DFT results

crystal	space group	theory	result
AgZn4Al	No. 15	DFT-r2SCAN	average Bader volume of Ag 19.8 Å^3; average Bader volume of Zn 15.2 Å^3; average Bader volume of Al 11.9 Å^3
Y4ScAl2	No. 166	DFT-r2SCAN	width of the energy range where the principal components of Re ε differ in sign 0.00 eV; mean imaginary part of the interband dielectric function from 800 to 2500 nm 29
CaPt8P2	C2/m	DFT-r2SCAN	elastic stiffness constant C11 254 GPa; elastic stiffness constant C12 162 GPa; elastic stiffness constant C13 174 GPa; elastic stiffness constant C22 251 GPa; elastic stiffness constant C23 158 GPa; elastic stiffness constant C33 271 GPa
Ce2BeS4	No. 11	DFT-HSE06	calculated lowest direct bandgap 1.92 eV
ZrV2Al4	No. 139	DFT-r2SCAN	ρλ along the worst axis 77.1 ×10⁻¹⁶ Ω m²
Mg6RhPd	I4/mmm	DFT-r2SCAN	absorptive part of the interband relative permittivity at 0.5 eV 84; absorptive part of the interband relative permittivity at 0.75 eV 48; absorptive part of the interband relative permittivity at 1 eV 35; absorptive part of the interband relative permittivity at 1.25 eV 31; absorptive part of the interband relative permittivity at 1.5 eV 19; absorptive part of the interband relative permittivity at 2 eV 14
C14H13NO5	P-1	r2SCAN+rVV10	calculated bandgap energy 3.23 eV
K3LiHg2F9	No. 164	DFT-HSE06	calculated single-spin-channel band gap 4.37 eV
RbK4Cl5	No. 12	r2SCAN+rVV10	average volume per atom 31.2 Å3/atom
CsBaTiF6	No. 74	r2SCAN+U	VBM offset between the two spin channels 3.60 eV; opposite-spin CBM relative to the overall CBM 0.63 eV
Sr2Pd	No. 12	r2SCAN+rVV10	PDOS(EF) of strontium 4d orbitals per eV per atom of Sr 0.49; PDOS(EF) of palladium 4d orbitals per eV per atom of Pd 0.075
Ca3In2Ga3	No. 63	DFT-r2SCAN	formation energy from the elements -0.55 eV per atom
K2Th(AsO4)2	No. 14	DFT-r2SCAN	formation energy from the elements -2.32 eV per atom
AgSnSbSe3	P21/m	r2SCAN+rVV10	calculated spin-orbit-corrected direct band-gap energy 0.83 eV
Sc2Rh3In	No. 164	DFT-r2SCAN	average volume per atom 16.4 Å3/atom
ScHfZnGa	No. 216	DFT-r2SCAN	CIE 1976 lightness 79; CIE 1976 a* coordinate 1; CIE b* 5; metric chroma C*ab 5
Cs3RbK2H6	No. 12	r2SCAN+rVV10 shifted to the HSE06 gap	refractive index extrapolated to infinite wavelength 1.67; high-frequency relative permittivity 2.78; n at 589 nm 1.72; birefringence Δn at long wavelengths 0.004; birefringence (λ = 589 nm) 0.004; Abbe coefficient 16
Sc2GaBi	Cmcm	DFT-r2SCAN	D(EF) 0.45 per eV per atom
TiNb2C3	No. 12	DFT-r2SCAN	incompressibility 296 GPa
V14MoRh	No. 123	DFT-r2SCAN	nearest-neighbour spacing d(V–V) 2.58 Å; closest V–Mo contact distance 2.60 Å; closest V–Rh contact distance 2.60 Å
KAuPaTe3	Cmcm	r2SCAN+rVV10	barycentre of the filled part of the Pa 5f band referenced to the valence band edge Ev -0.70 eV; number of 5s electrons per tellurium atom in filled states 1.7; barycentre of the filled part of the Te 5s band referenced to the valence band edge Ev -11.32 eV; number of 5p electrons per tellurium atom in filled states 4.5; barycentre of the filled part of the Te 5p band referenced to the valence band edge Ev -2.78 eV
K2MoO3S	C2/m	DFT-HSE06	calculated bandgap energy 4.03 eV
AgBi2TeO8	No. 12	DFT-r2SCAN	number of 4d electrons per silver atom in filled states 9.2; DOS-weighted average of E − EF over occupied Ag 4d states -4.04 eV; number of 6s electrons per bismuth atom in filled states 1.6; DOS-weighted average of E − EF over occupied Bi 6s states -8.80 eV; number of 6p electrons per bismuth atom in filled states 1.2; DOS-weighted average of E − EF over occupied Bi 6p states -5.02 eV
FeCoRh2	No. 119	DFT-r2SCAN	D(EF) 0.70 per eV per atom